DFT results

Q: What does PBEsol give for AgAs$_2$ (P2$_1$/c)?
A: The transverse speed of sound in a polycrystal is 1.824 km/s and the elastic Debye temperature is 217.2 K.

Q: What does HSE06 give for CoPdCuSn (P3m1)?
A: The calculated band gap is 0.00 eV.

Task: estimate the PBEsol result for SrAl$_2$S$_2$Se$_2$ (Cccm).
Answer: volume 24.5 Å³ per atom

Task: estimate the r2SCAN result for BaPt$_3$ (10$\bar{1}$0) (R$\bar{3}$m) (5.2 Å film).
Answer: mean distance to the nearest neighbour 2.675 Å, distance between the film's outermost nuclei 4.795 Å and shortest distance between two atoms 2.519 Å

Q: What does r2SCAN give for Zr$_3$Cu$_4$Al$_2$ (110) (C2/m) (7.6 Å film)?
A: The density of states within about 0.2 eV of the Fermi level is 0.953 states/eV per atom.

Task: estimate the r2SCAN result for As substituting for Mn in Heusler Co2MnGa (Fm-3m) (25% As).
Answer: density of states within about 0.4 eV of the Fermi level 0.605 states/eV per atom, spin polarisation near the Fermi level -0.57 %, net spin moment of the cell 16.99 μB and largest spin moment on one atom 3.397 μB

Q: What does r2SCAN give for a neutral Al-on-Hf antisite in Hf2Cr3Al (R-3m) (24-atom cell, from the pure elements)?
A: The formation energy is 0.36 eV.

Q: What does PBEsol give for TiNb$_2$Sb (P4$_2$/mmc)?
A: The density of states within about 0.4 eV of the Fermi level is 1.079 states/eV per atom.

Task: estimate the r2SCAN result for a (001) film of SrNi2In2 (about 10 Å thick (on the ordered crystal's own axes), with Al for the outermost In).
Answer: work function 4.12 eV

Q: What does PBEsol give for $\mathrm{Pd_{Pt}}$ in MnP-type platinum silicide (6.25% Pd)?
A: The density of states within about 0.4 eV of the Fermi level is 0.240 states/eV per atom.

Task: estimate the PBEsol result for neutral $\mathrm{V_{Cu}}$ in CsNa$_2$CuO$_2$ (I4/mmm) (30-atom cell, from the pure elements).
Answer: formation energy 1.43 eV

Task: estimate the HSE06 result for Ba$_3$RhC$_3$N$_3$ (P6$_3$/m) (remark: doubtful: it includes the strain energy of another functional's geometry).
Answer: formation energy -0.67 eV per atom

Q: What does MS-B86bl give for Ca$_2$ZrPt$_3$Ge$_4$ (P$\bar{4}$m2)?
A: The density of states within about 0.4 eV of the Fermi level is 0.444 states/eV per atom.

Task: estimate the PBEsol result for Sc$_3$Hf$_2$NbN$_6$ (010) (C2/m) (14.1 Å film).
Answer: surface energy 3.04 J/m²

Q: What does WC give for $\mathrm{Mn_{Sc}}$ in hexagonal delafossite ScCuO$_2$ (1 in 8)?
A: The net spin moment of the cell is 4 μB and the largest spin moment on one atom is 3.675 μB.

Task: estimate the revTPSS result for Hg substituting for Au in AuCuIn2Te4 (I-42m) (1 in 5) (remark: doubtful: it includes the strain energy of another functional's geometry).
Answer: substitution energy -0.08 eV